Simulation summary

According to r2SCAN on HSE06 geometries, the oxygen-silicon pair (O_N–Si_B) in h-boron nitride (at the measured lattice, charge -1, spin 1/2, about C1 symmetry, nucleus: B with 3 N at 1.43 to 1.47 Å, 2.87 Å from the atom with the most spin) (remark: this charge is never the stable one) has an e²qQ/h for ¹¹B of 3.66 MHz and an atomic spin population (Voronoi partitioning) of 0.006 electrons.